We ran r2SCAN+rVV10 on CsNaPdAs₂ (Cmcm, no. 63) and found that its hole mass (along c) is 0.24 m_e, its hole mass (along b) is 2.0 m_e and its hole mass (along a) is 5.6 m_e.

When Ag2Bi2S3Cl2 (P-1) is calculated with DFT (r2SCAN), the hole mass (at 7° from a) is 1.1 m_e, the hole mass (at 8° from c) is 2.1 m_e and the hole mass (normal to the ac plane) is 36 m_e.